Task: estimate the HSE06 result for a sulfur substitutional on selenium in chalcopyrite AlCuSe2 (1 in 16) (remark: doubtful: it includes the strain energy of another functional's geometry).
Answer: substitution energy E_sub -0.25 eV

Task: estimate the SOGGA result for a cadmium substitutional on bismuth (site 2 of 2) in ZrBi2CaO6 (R3) (1 in 8) (remark: doubtful: it includes the strain energy of another functional's geometry).
Answer: substitution energy E_sub 1.66 eV

Task: estimate the vdW-DF-cx result for a lutetium substitutional on barium (site 2 of 2) in NiBa4SbO8 (P2/m) (1 in 8) (remark: doubtful: it includes the strain energy of another functional's geometry).
Answer: substitution energy E_sub -0.56 eV

Task: estimate the r²SCAN result for a scandium substitutional on yttrium in rocksalt YN (1 in 16).
Answer: substitution energy E_sub 0.07 eV

Q: What does SCAN+rVV10 give for a bismuth substitutional on tin (site 2 of 3) in Sn5MgTe6 (C2/m) (1 in 15) (remark: doubtful: it includes the strain energy of another functional's geometry)?
A: The substitution energy E_sub is 0.64 eV.

Q: What does GGA-PBEsol give for a bismuth substitutional on selenium (next to 1 Y) in InYBa2Se5 (P21) (1 in 20)?
A: The substitution energy E_sub is 3.37 eV.

Q: What does GGA-PBEsol give for Si substituting for Sb (site 3 of 4) in GaAl4AsSb4 (R3m) (1 in 28) (remark: doubtful)?
A: The substitution energy E_sub is 1.00 eV.

Q: What does HSE06 give for an iodine substitutional on selenium in SnAg2BaS2Se2 (C2) (1 in 8) (remark: doubtful: it includes the strain energy of another functional's geometry)?
A: The substitution energy E_sub is 1.38 eV.

Task: estimate the r2SCAN+SOC result for an aluminum substitutional on tin in Sn2Pd4ScY (R-3m) (1 in 8) (remark: doubtful: it includes the strain energy of another functional's geometry).
Answer: substitution energy E_sub -0.31 eV

Task: estimate the GGA-PBEsol result for a silicon substitutional on aluminum (next to 4 P) in Al3InP3Sb (R3m) (1 in 12).
Answer: substitution energy E_sub 1.64 eV

Task: estimate the HSE06 result for a boron substitutional on silicon (site 5 of 8) in ordered Si0.5Ge0.1875Sn0.3125 (P1) (1 in 16) (remark: doubtful: it includes the strain energy of another functional's geometry).
Answer: substitution energy E_sub 1.09 eV

Task: estimate the r2SCAN-L result for a nickel substitutional on copper in AlCu2Ti (Fm-3m) (1 in 16) (remark: doubtful: it includes the strain energy of another functional's geometry).
Answer: substitution energy E_sub -0.76 eV